DFT results

Hf3C2Si (space group P6_3/mmc) / hybrid DFT (HSE06) / bulk modulus: 190 GPa
Mg-La-Al compound MgLa3Al2 (space group P4/mmm) / DFT (PBEsol) / bulk modulus: 45 GPa
Ca-La-Ir compound CaLa2Ir (space group R-3m) / DFT (PBEsol) / bulk modulus: 23 GPa
Fe2Ge (space group P-62m) / PET-OMat-S (machine-learned potential) / bulk modulus: 121 GPa
Ba3Cu6Si2Ge (space group C2/m) / SevenNet-l3i5 (machine-learned potential) / bulk modulus: 57 GPa
FrCuO (space group Cmcm) / DFT (PBEsol) / bulk modulus: 22 GPa
copper nickel selenide Cu3NiSe4 (space group P-43m) / DFT (r2SCAN) / bulk modulus: 27 GPa
Ta2Nb2AsP7 (space group P1) / PET-OMat-S (machine-learned potential) / bulk modulus: 135 GPa
MgCdZn2S4 (space group P3m1) / DFT (PBEsol) / bulk modulus: 67 GPa
Sc4Ru3Co (space group I4/mmm) / SevenNet-0 (machine-learned potential) / bulk modulus: 153 GPa
zirconium palladium telluride Zr6PdTe2 (space group P-62m) / PET-MAD-S 1.6 (machine-learned potential) / bulk modulus: 118 GPa
Y3InO (space group P63/mmc) / HSEsol / bulk modulus: 79 GPa
La3Co3Bi (space group P63/m) / SevenNet-l3i5 (machine-learned potential) / bulk modulus: 52 GPa
CuGe2As3 (space group Cc) / PET-OMAD-S (machine-learned potential) / bulk modulus: 68 GPa
Sc-Pt-Au compound ScPtAu (space group I4mm) / PET-OMat-S (machine-learned potential) / bulk modulus: 126 GPa
Hf3CoGe2 (space group Pnma) / PET-OMat-S (machine-learned potential) / bulk modulus: 140 GPa
Ir4Rh5Ni (space group P4/mmm) / DFT (PBEsol) / bulk modulus: 322 GPa
Ag2CdSnS3Se (space group Cm) / DFT (PBEsol) / bulk modulus: 59 GPa
potassium rhodium selenide KRhSe2 (space group R-3m) / DFT (PBEsol) / bulk modulus: 58 GPa
Zr3CN (space group Imm2) / DFT (PBEsol) / bulk modulus: 180 GPa
TiMnO4 (space group P2/c) / DFT (PBEsol) (remark: not the ground state) / bulk modulus: 231 GPa
Ta-Pt compound TaPt (space group P4/mmm) / DFT (PBEsol) / bulk modulus: 272 GPa
Au-Cu-Mg-Zn compound Au2Cu4MgZn (space group C222) / DFT (PBEsol) / bulk modulus: 139 GPa
Ba-Sr compound Ba5Sr4 (space group I4/mmm) / PET-MAD-S 1.6 (machine-learned potential) / bulk modulus: 9 GPa